DFT results

Calculations on the barium molybdenum fluoride BaMoF$_6$ (R-3, rhombohedral) with r²SCAN+U (remark: has imaginary modes) yield a most imaginary phonon frequency of -53 cm-1, a highest phonon frequency of 654 cm-1 and a highest longitudinal phonon frequency at gamma of 654 cm-1.
Calculations on the barium yttrium cobalt oxide BaY$_2$CoO$_5$ (Pnma, orthorhombic) with r²SCAN+U (remark: has imaginary modes) yield a most imaginary phonon frequency of -120 cm-1 and a highest phonon frequency of 611 cm-1.
With r2SCAN meta-GGA, we obtain for AuSbF$_6$ (Fm-3m, cubic) (remark: has imaginary modes) a most imaginary phonon frequency of -36 cm-1, a highest phonon frequency of 649 cm-1 and a highest longitudinal phonon frequency at gamma of 645 cm-1.
Calculations on Nd(HF)(BF$_4$)$_2$F (P2$_1$/m, monoclinic) with r2SCAN meta-GGA (remark: has imaginary modes) yield a most imaginary phonon frequency of -22 cm-1, a highest phonon frequency of 3338 cm-1 and a highest longitudinal phonon frequency at gamma of 3338 cm-1.
Calculations on Rb4RuO5 (C2) with r2SCAN meta-GGA (remark: has imaginary modes) yield a most imaginary phonon frequency of -32 cm-1, a highest phonon frequency of 773 cm-1 and a highest longitudinal phonon frequency at gamma of 773 cm-1.
Calculations on the barium scandium niobium sulfide Ba$_2$ScNbS$_6$ (R-3m, rhombohedral) with r2SCAN meta-GGA (remark: has imaginary modes) yield a most imaginary phonon frequency of -81 cm-1.
Calculations on the lanthanum silver iridium oxide LaAg$_2$IrO$_6$ (P2$_1$/c, monoclinic) with r2SCAN meta-GGA (remark: has imaginary modes) yield a most imaginary phonon frequency of -32 cm-1.
Calculations on maricite-type sodium nickel phosphate with r²SCAN+U (remark: has imaginary modes) yield a most imaginary phonon frequency of -49 cm-1, a highest phonon frequency of 1157 cm-1 and a highest longitudinal phonon frequency at gamma of 1157 cm-1.
Calculations on the titanium iridium oxide Ti$_3$IrO (I4/mcm, tetragonal) with r2SCAN meta-GGA (remark: has imaginary modes) yield a most imaginary phonon frequency of -29 cm-1 and a highest phonon frequency of 572 cm-1.
With r2SCAN meta-GGA, we obtain for EuSiF$_6$ (R-3m, rhombohedral) (remark: has imaginary modes) a most imaginary phonon frequency of -18 cm-1, a highest phonon frequency of 832 cm-1 and a highest longitudinal phonon frequency at gamma of 829 cm-1.
Calculations on BiPtTeO$_6$ (P-31c, trigonal) with r2SCAN meta-GGA (remark: has imaginary modes) yield a most imaginary phonon frequency of -273 cm-1.
With r²SCAN+rVV10, we obtain for TlPbPS4 (Pnma) (remark: has imaginary modes) a most imaginary phonon frequency of -39 cm-1, a highest phonon frequency of 571 cm-1 and a highest longitudinal phonon frequency at gamma of 571 cm-1.
Calculations on orthorhombic I (Cmce) with r²SCAN+rVV10 (remark: has imaginary modes) yield a most imaginary phonon frequency of -34 cm-1 and a highest phonon frequency of 174 cm-1.
With r²SCAN+rVV10, we obtain for hexagonal Na3Sb (P63/mmc) (remark: has imaginary modes) a most imaginary phonon frequency of -17 cm-1, a highest phonon frequency of 220 cm-1 and a highest longitudinal phonon frequency at gamma of 209 cm-1.
Calculations on the barium palladium chromium oxide Ba$_2$PdCrO$_6$ (P-3m1, trigonal) with r2SCAN meta-GGA (remark: has imaginary modes) yield a most imaginary phonon frequency of -43 cm-1.
Calculations on Ca4ZnCoSi4O14 (P-4) with r²SCAN+U (remark: has imaginary modes) yield a most imaginary phonon frequency of -31 cm-1, a highest phonon frequency of 1084 cm-1 and a highest longitudinal phonon frequency at gamma of 1082 cm-1.
With r²SCAN+U, we obtain for K2NiF4-type Pr$_2$NiO$_4$ (remark: has imaginary modes) a most imaginary phonon frequency of -116 cm-1, a highest phonon frequency of 757 cm-1 and a highest longitudinal phonon frequency at gamma of 737 cm-1.
Calculations on pyrochlore Hg$_2$Ni$_2$SF$_6$ with r²SCAN+U (remark: has imaginary modes) yield a most imaginary phonon frequency of -23 cm-1 and a highest phonon frequency of 472 cm-1.
With r2SCAN meta-GGA, we obtain for AgGeS2 (Pmn21) (remark: has imaginary modes) a most imaginary phonon frequency of -148 cm-1 and a highest phonon frequency of 386 cm-1.
With r²SCAN+U, we obtain for VSi$_2$O$_6$ (C2/c, monoclinic) (remark: has imaginary modes) a most imaginary phonon frequency of -297 cm-1, a highest phonon frequency of 1197 cm-1 and a highest longitudinal phonon frequency at gamma of 1197 cm-1.
With r2SCAN meta-GGA, we obtain for the cesium thallium fluoride CsTlF$_3$ (Fm-3m, cubic) (remark: has imaginary modes) a most imaginary phonon frequency of -56 cm-1 and a highest phonon frequency of 442 cm-1.
Calculations on the tin vanadium fluoride SnVF$_2$ (C2/m, monoclinic) with r²SCAN+U+rVV10 (remark: has imaginary modes) yield a most imaginary phonon frequency of -29 cm-1.
Calculations on BiGe$_5$Te$_4$ (I4/mmm, tetragonal) with r²SCAN+rVV10 (remark: has imaginary modes) yield a most imaginary phonon frequency of -111 cm-1 and a highest phonon frequency of 164 cm-1.
With r2SCAN meta-GGA, we obtain for the lanthanum silver oxide La$_4$AgO$_7$ (C2/m, monoclinic) (remark: has imaginary modes) a most imaginary phonon frequency of -75 cm-1.
With r²SCAN+rVV10, we obtain for the indium selenide InSe$_2$ (C2/m, monoclinic) (remark: has imaginary modes) a most imaginary phonon frequency of -26 cm-1 and a highest phonon frequency of 264 cm-1.
Calculations on kalsilite (KAlSiO4) (P63) with r2SCAN meta-GGA (remark: has imaginary modes) yield a most imaginary phonon frequency of -25 cm-1, a highest phonon frequency of 1129 cm-1 and a highest longitudinal phonon frequency at gamma of 1129 cm-1.
Calculations on the cesium iron oxide CsFeO$_2$ (Fd-3m, cubic) with r²SCAN+U (remark: has imaginary modes) yield a most imaginary phonon frequency of -126 cm-1 and a highest phonon frequency of 846 cm-1.
With r²SCAN+rVV10, we obtain for Ca$_4$Sb$_2$S (I-42d, tetragonal) (remark: has imaginary modes) a most imaginary phonon frequency of -16 cm-1, a highest phonon frequency of 257 cm-1 and a highest longitudinal phonon frequency at gamma of 257 cm-1.
Calculations on Rb₃CeF₆ (Fm3̄m, #225) with r²SCAN+U (remark: has imaginary modes) yield a most imaginary phonon frequency of -104 cm-1 and a highest phonon frequency of 483 cm-1.
Calculations on BiRhSbO$_6$ (P-31c, trigonal) with r2SCAN meta-GGA (remark: has imaginary modes) yield a most imaginary phonon frequency of -33 cm-1.
Calculations on the barium titanium oxide Ba$_3$Ti$_2$O$_7$ (I4/mmm, tetragonal) with r2SCAN meta-GGA (remark: has imaginary modes) yield a most imaginary phonon frequency of -165 cm-1, a highest phonon frequency of 732 cm-1 and a highest longitudinal phonon frequency at gamma of 643 cm-1.
Calculations on GeV4Se4S4 (F-43m) with r2SCAN meta-GGA (remark: has imaginary modes) yield a most imaginary phonon frequency of -140 cm-1 and a highest phonon frequency of 328 cm-1.